formula; space group; method; result
TlPbBr₃; R3c; SevenNet-l3i5 (machine-learned potential); "elastic constant C44 7.31 GPa; Poisson's ratio (Hill average) 0.377; longitudinal speed of sound in a polycrystal 2.130 km/s; transverse speed of sound in a polycrystal 0.945 km/s; elastic Debye temperature 92.57 K"
Hg₅SeTe₄; R3m; PET-OMat-S (machine-learned potential); "elastic constant C44 12.19 GPa; Poisson's ratio (Hill average) 0.312; longitudinal speed of sound in a polycrystal 2.632 km/s; transverse speed of sound in a polycrystal 1.377 km/s; elastic Debye temperature 139.2 K"
Y₂S₂Te; P3̄m1; MACE-MPA-0 (machine-learned potential); "elastic constant C44 34.99 GPa; Poisson's ratio (Hill average) 0.323; longitudinal speed of sound in a polycrystal 4.578 km/s; transverse speed of sound in a polycrystal 2.339 km/s; elastic Debye temperature 260.3 K"
Pb3SSe2; P-3m1; PET-MAD-S 1.6 (machine-learned potential); "elastic constant C44 38.35 GPa; Poisson's ratio (Hill average) 0.295; longitudinal speed of sound in a polycrystal 3.234 km/s; transverse speed of sound in a polycrystal 1.743 km/s; elastic Debye temperature 189.4 K"
Au₂Al; Fm3̄m; DFT (r2SCAN); "elastic constant C44 22.64 GPa; Poisson's ratio (Hill average) 0.424; longitudinal speed of sound in a polycrystal 3.377 km/s; transverse speed of sound in a polycrystal 1.223 km/s; elastic Debye temperature 156.8 K"
FePt₂Zn; P4/mmm; PET-OMat-S (machine-learned potential); "elastic constant C44 85.61 GPa; Poisson's ratio (Hill average) 0.317; longitudinal speed of sound in a polycrystal 4.354 km/s; transverse speed of sound in a polycrystal 2.253 km/s; elastic Debye temperature 309.2 K"
Sr2MgBN3; P4/mmm; MACE-MPA-0 (machine-learned potential); "elastic constant C44 15.41 GPa; Poisson's ratio (Hill average) 0.360; longitudinal speed of sound in a polycrystal 5.583 km/s; transverse speed of sound in a polycrystal 2.610 km/s; elastic Debye temperature 346.4 K"
Mg₄IrAuIn₂; P6̄m2; MACE-MPA-0 (machine-learned potential); "elastic constant C44 26.07 GPa; Poisson's ratio (Hill average) 0.351; longitudinal speed of sound in a polycrystal 3.754 km/s; transverse speed of sound in a polycrystal 1.797 km/s; elastic Debye temperature 219.9 K"
ZrTiMoN3; P312; PET-OMat-S (machine-learned potential); "elastic constant C44 162.2 GPa; Poisson's ratio (Hill average) 0.271; longitudinal speed of sound in a polycrystal 8.007 km/s; transverse speed of sound in a polycrystal 4.491 km/s; elastic Debye temperature 673.4 K"
Co₄Si; I4/m; MACE-MPA-0 (machine-learned potential); "elastic constant C44 127.1 GPa; Poisson's ratio (Hill average) 0.326; longitudinal speed of sound in a polycrystal 6.301 km/s; transverse speed of sound in a polycrystal 3.199 km/s; elastic Debye temperature 484.4 K"
KNa₂As; R3m; PET-MAD-S 1.6 (machine-learned potential); "elastic constant C44 4.85 GPa; Poisson's ratio (Hill average) 0.228; longitudinal speed of sound in a polycrystal 3.749 km/s; transverse speed of sound in a polycrystal 2.225 km/s; elastic Debye temperature 230.3 K"
CaYCuSi; F4̄3m; DFT (PBEsol); "elastic constant C44 46.06 GPa; Drude plasma energy (mean over directions) 3.633 eV; resistivity times mean free path, ρλ (mean over directions) 20.58 10⁻¹⁶ Ω m²; Poisson's ratio (Hill average) 0.257; longitudinal speed of sound in a polycrystal 5.203 km/s; transverse speed of sound in a polycrystal 2.974 km/s"
HfZr3Pt2; P4mm; PET-OMat-S (machine-learned potential); "elastic constant C44 63.11 GPa; Poisson's ratio (Hill average) 0.340; longitudinal speed of sound in a polycrystal 4.201 km/s; transverse speed of sound in a polycrystal 2.071 km/s; elastic Debye temperature 255.4 K"
CdHg₄Se₂Te₃; I4̄m2; Stillinger-Weber (force field); "elastic constant C44 20.45 GPa; Poisson's ratio (Hill average) 0.335; longitudinal speed of sound in a polycrystal 2.981 km/s; transverse speed of sound in a polycrystal 1.483 km/s; elastic Debye temperature 157.0 K"
Cs₂AlBr₅; P4/mmm; PET-MAD-S 1.6 (machine-learned potential); "elastic constant C44 7.37 GPa; Poisson's ratio (Hill average) 0.244; longitudinal speed of sound in a polycrystal 2.333 km/s; transverse speed of sound in a polycrystal 1.359 km/s; elastic Debye temperature 132.3 K"
TaHfMoRh; P4mm; PET-OMat-S (machine-learned potential); "elastic constant C44 61.81 GPa; Poisson's ratio (Hill average) 0.337; longitudinal speed of sound in a polycrystal 4.653 km/s; transverse speed of sound in a polycrystal 2.308 km/s; elastic Debye temperature 299.1 K"